The band of the symmetric N-C stretch of CH3 bonded to N (one mode per cell) at the reacting site after the step SiMe3(NMe2) → SiMe3* + NMe2* on Ru(0001) with hcp-site O at one-quarter-monolayer coverage in a (2×2) arrangement (1.0 nm² cell) was studied in DFT-PBEsol (remark: such values missed their lab check in r2SCAN+rVV10; the product may have lower forms), where its ω_harm equals 916 cm-1.